formula & space group & case & functional & remark & result \\
\hline
amorphous gallium-zinc oxide (1:1 Ga:Zn) & - & O atom (neighbours Ga at 1.85 Å (which has 4 O), Ga at 1.94 Å (4 O), Ga at 2.00 Å (5 O), Zn at 2.13 Å (4 O); 3.28 Å from the defect) at an O vacancy (charge +2; the missing O was bonded to 2 Ga and 1 Zn; nearest metals Ga at 2.7 Å, Ga at 3.2 Å, Ga at 3.3 Å, Zn at 3.4 Å and Ga at 3.5 Å) & r²SCAN & such values missed their lab check; a learned potential made the glass; includes a lasting rearrangement of the glass; the sign means little, as η is near 1 & ¹⁷O quadrupolar coupling constant C_Q 2.08 MHz; η_Q 0.84 \\
polar o-HfO2 co-doped on the cation sublattice with Y (9.38%) and V (9.38%) & - & cell and ions relaxed to zero stress, single Hf26Y3V3O64 SQS cell, single-domain state, 1 along the long axis, 3 along P measured from the fluorite phase & HSE06 & not checked against measurements; the polar phase is strongly distorted & elastic modulus C11 179 GPa; elastic modulus C22 334 GPa; elastic modulus C33 345 GPa; elastic modulus C23 114 GPa; elastic modulus C13 39 GPa; elastic modulus C12 68 GPa \\
amorphous phase of In-Ga-Zn-O with 4:1:1 cation stoichiometry & - & In atom (bonded to 6 O; to 5 O without the defect; 3.29 Å from the defect) at an O vacancy (charge +2; the missing O was bonded to 2 In and 1 Zn; nearest metals Zn at 1.9 Å, In at 1.9 Å, In at 2.3 Å, In at 3.1 Å and In at 3.2 Å) & r²SCAN & such values missed their lab check, which had only other elements; a learned potential made the glass & nuclear quadrupole interaction constant C_Q(¹¹⁵In) 85 MHz; η_Q 0.72 \\
amorphous phase of In-Ga-Zn-O with 5:1:3 cation stoichiometry & - & O atom (of those within 4 Å) whose 1s level changes most at an O vacancy (charge +2) & r2SCAN ΔSCF & not checked against measurements; a learned potential made the glass; some sites aren't minima in HSE06; some sites include a lasting rearrangement of the glass & O 1s binding energy shift scatter (1σ, 27 sites) 0.40 eV \\
4H-SiC & P63mc & B on C's site next to interstitial F, 4H polytype, charge -1, spin 1/2, on the quasi-cubic site of C, about Cs symmetry, nucleus: F with 3 Si at 1.88 to 1.93 Å and 1 B at 2.14 Å, part of the defect, 2.14 Å from the atom with the most spin & HSE06 & this charge is never the stable one & local spin population from Voronoi analysis 0.106 electrons; s-projected spin magnetization within the atom's PAW sphere 0.004 electrons; atomic p spin population ρ_p (PAW sphere) 0.092 electrons \\
a free-standing (111) film of 5 cation layers cut from non-polar orthorhombic (Pbcn) Hf0.5Zr0.5O2 & - & indexed on a 4.9 × 5.7 × 5.2 Å cell, Hf and Zr in alternate planes, in-plane lattice relaxed, with areas as cut, bare & r2SCAN+rVV10 & not checked against measurements; the film left that phase as it relaxed, and what it became depends on the search; the k-mesh can miss a band edge & mean ionization potential (IP) of the top and bottom surfaces 7.17 eV; mean electron affinity of the two faces 2.59 eV; calculated E_gap (counting any surface states) 4.6 eV \\
polar o-phase (Pca21) Hf0.5Zr0.5O2(001) with RuAl(110) top and bottom contacts shorted together & - & 8 cation planes thick, ordered alloy, CsCl-type RuAl strained to fit the film, abrupt single-domain model, polarization counted from cubic fluorite, with 1/2 O added and 1/2 H added for each outermost cation at its top interface, polarized away from the top interface, at the interface that the polarization points away from & r2SCAN+rVV10 & not checked against measurements & d_int (last cation plane of the film to first plane of the electrode) 2.84 Å; first-layer buckling of the electrode 0.43 Å; area-normalized Bader charge of the adjacent half-electrode 9.51 e/nm²; average atoms-in-molecules (AIM) charge q(H) of the film's outermost hydrogen -0.40 e; average atoms-in-molecules (AIM) charge q(O) of the film's outermost oxygen -1.35 e; maximum protrusion of film hydrogen beyond the film's outermost cations 1.97 Å \\
MoO2F2 on B-precovered Mo(110) (23.2 B/nm²) & - & supercell area of 1.12 nm² & optB88-vdW//rev-vdW-DF2 & the same calculation in rev-vdW-DF2 missed its lab check on clean surfaces; it may split as it lands & change in adsorbate binding energy from the clean surface (positive = weakened, negative = strengthened) 2.18 eV \\